Compound  Symmetry  Case  Method  Remark  Result
Ba2ZrTiO6  P4/mmm  +2% biaxial strain in the (100) plane, other dimensions held  DFT-PBEsol  -  energy relative to the unstrained cell 12.89 meV/atom; mean in-plane stress, positive in tension 7.404 GPa
orthorhombic MoSe₄W  Pmmn  +0.5% [010] uniaxial strain  PBE+D3(BJ)  -  energy relative to the unstrained cell 0.095 meV/atom; uniaxial stress, positive in tension 0.310 GPa
monoclinic AsNb₃P₂  Cm  +1.5% (001) biaxial strain  PET-OMAD-S (machine-learned potential)  -  energy relative to the unstrained cell 5.659 meV/atom; mean in-plane stress, positive in tension 3.760 GPa
MgCd3Zn2O6  Cm  +1.6% biaxial strain in the (001) plane, other dimensions held  DFT-PBE  doubtful  energy relative to the unstrained cell 5.244 meV/atom
orthorhombic I₃S₂SbSn₂  Cmcm  +1% (010) biaxial strain  rev-vdW-DF2  -  energy relative to the unstrained cell 1.215 meV/atom; mean in-plane stress, positive in tension 0.664 GPa
Ba2HgFeS4  P4/mmm  +1% biaxial strain in the (110) plane, other dimensions held  SevenNet-l3i5 (machine-learned potential)  -  energy relative to the unstrained cell 1.736 meV/atom; mean in-plane stress, positive in tension 0.914 GPa
RbYCr2O6  P4/mmm  -3.6% uniaxial strain along [100]  DFT (LDA)  doubtful: it includes the strain energy of another functional's geometry  energy relative to the unstrained cell -1.405 meV/atom
tetragonal BrClCsISn  P4/mmm  +2.4% [100] uniaxial strain  DFT (r2SCAN)  doubtful  energy relative to the unstrained cell 2.868 meV/atom
monoclinic C₅NbTa₂W₂  C2/m  +1.5% [001] uniaxial strain, lateral dimensions fixed  PET-OMAD-S (machine-learned potential)  -  energy relative to the unstrained cell 3.236 meV/atom; uniaxial stress, positive in tension 6.411 GPa
orthorhombic O₂Si  Ima2  +1% (001) biaxial strain  CHGNet 0.3.0 (machine-learned potential)  -  energy relative to the unstrained cell 1.297 meV/atom; mean in-plane stress, positive in tension 1.080 GPa
Al4PAs2Sb  Pmm2  +2.4% uniaxial strain along [100]  PET-MAD-S 1.6 (machine-learned potential)  -  energy relative to the unstrained cell 3.881 meV/atom; uniaxial stress, positive in tension 2.176 GPa
rhombohedral Ge₂O₆TiZr  R3m  -2.4% [0001] uniaxial strain  DFT-PBEsol  -  energy relative to the unstrained cell 2.595 meV/atom; uniaxial stress, positive in tension -2.395 GPa
rhombohedral Cd₃Hg₂Te₇Zn₂  R3m  +2.25% biaxial strain in (0001), no Poisson relaxation  PW91  -  energy relative to the unstrained cell 9.397 meV/atom; mean in-plane stress, positive in tension 1.896 GPa
monoclinic AsGaInSb  Pm  -3% (010) biaxial strain  PET-MAD-S 1.6 (machine-learned potential)  -  energy relative to the unstrained cell 17.58 meV/atom; mean in-plane stress, positive in tension -3.365 GPa
orthorhombic Fe₃Ni₅  Pmm2  +1% biaxial strain in (001), no Poisson relaxation  MEAM (force field)  -  energy relative to the unstrained cell 2.833 meV/atom; mean in-plane stress, positive in tension 3.890 GPa
zinc-blende GaAs  F-43m  +3% biaxial strain in the (001) plane, other dimensions held  GFN1-xTB (tight binding)  -  energy relative to the unstrained cell 15.79 meV/atom; mean in-plane stress, positive in tension 3.269 GPa